[optB88-vdW//rev-vdW-DF2] SiCl4/RhSi(011) (MnP-type, b < a < c setting, Si-terminated) with 20.2 Rh/nm² preadsorbed, A = 1.58 nm² (remark: the same calculation in rev-vdW-DF2 missed its lab check on clean surfaces): adsorption energy (negative if bound) = -0.89 eV
[RPBE//rev-vdW-DF2] SiCl4 adsorbed on Ru/Si-terminated CsCl-type RuSi(110) precovered with 6.2 CO per nm², 0.97 nm² cell (remark: the same calculation in rev-vdW-DF2 missed its lab check on clean surfaces): adsorption energy (negative if bound) = 0.61 eV, change in adsorption energy from the clean surface (positive if weaker) = 0.21 eV
[r2SCAN+rVV10] Ta(NMe2)5 adsorbed on hydroxylated wurtzite ZnO(10-10), with 3.0 terminal OH, 3.0 bridging OH and 3.0 H2O per nm², intact molecule, surface coverage 0.75 nm^-2 (remark: not checked against measurements; the gap nearly closes, so it's sensitive to the cell and method; at best metastable, as a reacted form is lower in r2SCAN+rVV10): adsorption energy (negative if bound) = -1.10 eV
[RPBE//rev-vdW-DF2] AlH3(N(CH3)3) adsorbed on Al/Ni-terminated NiAl(110) precovered with 3.0 (EtCp) per nm², A = 1.64 nm² (remark: the same calculation in rev-vdW-DF2 missed its lab check on clean surfaces): adsorption energy (negative if bound) = -0.05 eV
[r2SCAN+rVV10//rev-vdW-DF2] Ir(CH2CHCH2)(CO)3 on CO/Ir(111) at a precoverage of 5.6 CO/nm², A = 1.61 nm² (remark: the same calculation in rev-vdW-DF2 missed its lab check on clean surfaces; a bond is so stretched that an adsorbate may be little more than its pieces; a ligand is bound by another atom than usual; an adsorbed state may be short-lived): adsorption energy (negative if bound) = -3.93 eV
[r2SCAN+rVV10] SiH3(NEt2) adsorbed on Si(111), with one H on each top Si atom, intact molecule, surface coverage 0.87 nm^-2 (remark: not checked against measurements): adsorption energy (negative if bound) = -0.36 eV
[optB88-vdW//rev-vdW-DF2] Al(N(CH3)2)3 adsorbed on Al-terminated θ-CuAl2(001) precovered with 15.9 Al per nm², A = 1.83 nm² (remark: the same calculation in rev-vdW-DF2 missed its lab check on clean surfaces; an adsorbed state may be short-lived): adsorption energy (negative if bound) = -2.80 eV, change in adsorption energy from the clean surface (positive if weaker) = 0.00 eV
[r2SCAN+rVV10] SiMe3(NMe2) adsorbed on AlN(10-10), with one OH on each top Al and one H on each top N, intact molecule, surface coverage 1.08 nm^-2 (remark: not checked against measurements; the surface is metastable, as it has a lower form): adsorption energy (negative if bound) = -0.75 eV
[RPBE//rev-vdW-DF2] SiH2I2 on CoSi(100) with mixed Co/Si termination and an iPr-dad precoverage of 0.6 per nm², 1.56 nm² cell, iPr-dad: 1,4-diisopropyl-1,4-diazabutadiene (remark: the same calculation in rev-vdW-DF2 missed its lab check on clean surfaces; an adsorbed state may be short-lived; it may split as it lands): adsorption energy (negative if bound) = -1.12 eV
[rev-vdW-DF2] HCN adsorbed on silicon-terminated NbSi2(10-12) after deposition of 3.9 at./nm² of silicon, A = 1.53 nm² (remark: this method missed its lab check on clean surfaces; the search may have missed a lower arrangement of the layer): adsorption energy (negative if bound) = -1.59 eV
[RPBE//rev-vdW-DF2] SiHCl3 adsorbed on Si-terminated tetragonal MoSi2(112) precovered with 16.9 Si per nm², 1.24 nm² cell (remark: the same calculation in rev-vdW-DF2 missed its lab check on clean surfaces; the surface itself rearranges; the layer rearranges into a lower form than its reference; the layer has a lower arrangement that the search missed): adsorption energy (negative if bound) = 0.30 eV, change in adsorption energy from the clean surface (positive if weaker) = 0.07 eV
[r2SCAN+rVV10//rev-vdW-DF2] H2 on Ni-terminated δ-Ni2Si(100) (b < a < c setting) with 5.7 SiCl nm⁻² preadsorbed, A = 1.05 nm² (remark: the same calculation in rev-vdW-DF2 missed its lab check on clean surfaces): adsorption energy (negative if bound) = -0.42 eV, change in adsorption energy from the clean surface (positive if weaker) = 0.31 eV
[r2SCAN+rVV10] SiH(NMe2)3 adsorbed on Ge(100)-(2×1), with one OH and one H on each dimer, and every OH on the same side of the row, intact molecule, surface coverage 0.78 nm^-2 (remark: not checked against measurements; at best metastable, as a reacted form is lower in r2SCAN+rVV10): adsorption energy (negative if bound) = -0.85 eV
[RPBE//rev-vdW-DF2] CH2CF2 on Rh(100) (remark: the same calculation in rev-vdW-DF2 missed its lab check): adsorption energy (negative if bound) = -0.55 eV, formation energy (against CH4(g), HF(g) and H2(g)) = 3.48 eV
[RPBE//rev-vdW-DF2] MoBr4 adsorbed on Si-terminated Mo3Si(110) precovered with 5.9 I per nm², A = 1.35 nm² (remark: the same calculation in rev-vdW-DF2 missed its lab check on clean surfaces; an adsorbed state may be short-lived): adsorption energy (negative if bound) = 0.22 eV
[optB88-vdW//rev-vdW-DF2] Ru(Me-amd)2(CO)2 adsorbed on Ru(10-15) precovered with 5.9 Si per nm², 1.69 nm² cell, Me-amd: N,N'-dimethylacetamidinate (remark: the same calculation in rev-vdW-DF2 missed its lab check on clean surfaces; an adsorbed state may be short-lived): adsorption energy (negative if bound) = -2.69 eV
[optB88-vdW//rev-vdW-DF2] Al(C2H5)2F adsorbate on Ni2Al3(10-11), Al-terminated (remark: the same calculation in rev-vdW-DF2 missed its lab check): adsorption energy (negative if bound) = -2.01 eV, formation energy (against Al(s), CH4(g), HF(g) and H2(g)) = -0.75 eV
[optB88-vdW//rev-vdW-DF2] Si2Cl6 adsorbed on Si-terminated CoSi2(111) precovered with 5.4 Co per nm², 1.12 nm² cell (remark: the same calculation in rev-vdW-DF2 missed its lab check on clean surfaces): adsorption energy (negative if bound) = -1.23 eV
[rev-vdW-DF2//r2SCAN+rVV10] GaMe3 adsorbed on bare 4H-SiC(11-20), intact molecule, surface coverage 0.93 nm^-2 (remark: the same calculation in r2SCAN+rVV10 missed its lab check; partly dissociated, with a bond stretched by over 18%; at best metastable, as a reacted form is lower in r2SCAN+rVV10): adsorption energy (negative if bound) = -2.34 eV
[RPBE//rev-vdW-DF2] AlI3 adsorbed on Al-terminated Al3Ti(110) precovered with 17.9 Ti per nm², A = 1.4 nm² (remark: the same calculation in rev-vdW-DF2 missed its lab check on clean surfaces; the surface itself rearranges; the program warned about an electronic state; an adsorbate has partly split; it may split as it lands): adsorption energy (negative if bound) = -2.99 eV
[r2SCAN+rVV10//rev-vdW-DF2] Al(N(CH3)2)I2(ads) on Al-terminated ZrAl3(110) in the D0₂₃ structure (remark: the same calculation in rev-vdW-DF2 missed its lab check; some starts fell apart, so it may be short-lived): adsorption energy (negative if bound) = -2.97 eV, formation energy (against Al(s), CH4(g), NH3(g), HI(g) and H2(g)) = -3.14 eV
[optB88-vdW//rev-vdW-DF2] Mo(CH2CHCH2)Cp(CO)2 adsorbed on Mo(110) precovered with 9.1 NH per nm², A = 1.75 nm² (remark: the same calculation in rev-vdW-DF2 missed its lab check on clean surfaces; the layer has a lower arrangement that the search missed): adsorption energy (negative if bound) = -2.70 eV
[rev-vdW-DF2] AlCl3 on the Al/Sc-terminated Al3Sc(111) surface at an initial Sc adatom coverage of 10.3 nm⁻², A = 1.16 nm² (remark: this method missed its lab check on clean surfaces; the program warned about an electronic state; an adsorbed state may be short-lived; it may split as it lands): adsorption energy (negative if bound) = -4.16 eV, change in adsorption energy from the clean surface (positive if weaker) = -2.36 eV
[rev-vdW-DF2//r2SCAN+rVV10] N2O adsorbed on hydroxylated monoclinic HfO2(001), with 7.6 bridging OH per nm², coverage 0.95 per nm², intact (remark: not checked against measurements): adsorption energy (negative if bound) = -0.27 eV
[rev-vdW-DF2//r2SCAN+rVV10] SiMe3Cl adsorbed on α-quartz SiO2(10-10) with 7.6 vicinal silanols per nm², intact molecule, surface coverage 0.76 nm^-2 (remark: the same calculation in r2SCAN+rVV10 missed its lab check): adsorption energy (negative if bound) = -0.39 eV
[RPBE//rev-vdW-DF2] Ti(C6H6)2 adsorbed on Si-terminated C54-TiSi2(111) precovered with 3.9 N(CH3)2 per nm², 1.82 nm² cell (remark: the same calculation in rev-vdW-DF2 missed its lab check on clean surfaces): adsorption energy (negative if bound) = 0.34 eV
[RPBE//rev-vdW-DF2] single Cl atom bound to the Si-terminated tetragonal WSi2(112) slab already carrying 18.5 W adatoms per nm², A = 1.24 nm² (remark: the same calculation in rev-vdW-DF2 missed its lab check on clean surfaces; the layer is metastable): adsorption energy (negative if bound) = -4.62 eV, change in adsorption energy from the clean surface (positive if weaker) = -1.13 eV
[r2SCAN+rVV10] SiMe4 adsorbed on chlorinated rutile TiO2(110), with 2.6 terminal Cl and 2.6 bridging Cl per nm², intact molecule, surface coverage 0.87 nm^-2 (remark: not checked against measurements; depends on the slab's thickness; at best metastable, as a reacted form is lower in r2SCAN+rVV10): adsorption energy (negative if bound) = -0.64 eV
[r2SCAN+rVV10//rev-vdW-DF2] Ni(tmeda)Cl2 adsorbed on Ni/Si-terminated NiSi(111) precovered with 2.6 N(CH3)2 per nm², 1.54 nm² cell, tmeda: tetramethylethylenediamine (remark: the same calculation in rev-vdW-DF2 missed its lab check on clean surfaces; an adsorbed state may be short-lived; may be bound too weakly, as this method favours another spin): adsorption energy (negative if bound) = -0.40 eV
[optB88-vdW//rev-vdW-DF2] SiH2Br2 adsorbate on a Sc/Si-terminated ScSi(010) slab (bulk axes c < a < b) (remark: the same calculation in rev-vdW-DF2 missed its lab check; an adsorbate has partly split; some starts fell apart, so it may be short-lived): adsorption energy (negative if bound) = -3.30 eV, formation energy (against HBr(g), SiH4(g) and H2(g)) = -4.87 eV
[rev-vdW-DF2//r2SCAN+rVV10] C2H4/fluorinated rutile-SnO2(110) (F_t 4.7 nm⁻², F_br 4.7 nm⁻²), intact molecule, surface coverage 0.78 nm^-2 (remark: not checked against measurements; depends on the slab's thickness): adsorption energy (negative if bound) = -0.44 eV
[r2SCAN+rVV10//rev-vdW-DF2] CH3 adsorbate on Al/Cu-terminated η2-CuAl(001) slab (axes b < c < a) (remark: the same calculation in rev-vdW-DF2 missed its lab check): adsorption energy (negative if bound) = -2.31 eV, formation energy (against CH4(g) and H2(g)) = 0.03 eV